crystal  symmetry  case  theory  remark  ¹⁴N NQCC [MHz]  N↑ − N↓ in the atom's Voronoi cell [electrons]
wurtzite AlN  P63mc  Mg on Al's site next to Zn on Al's site, charge 0, spin 1, about Cs symmetry, nucleus: N with 3 Al at 1.86 to 1.89 Å and 1 Zn at 1.93 Å, 3.18 Å from the atom with the most spin, mean of 2 alike  r²SCAN on HSE06 geometries  -  1.27  0.139
monoclinic ZrO₂  P2₁/c  N_O-Ge_Zr associate, charge 0, spin 1/2, on the O site with 3 Zr at a mean 2.09 Å, about C1 symmetry, nucleus: N with 1 Ge at 1.93 Å and 2 Zr at 2.25 to 2.28 Å, part of the defect and with the most spin  r²SCAN on HSE06 geometries  this charge is never the stable one  5.20  0.885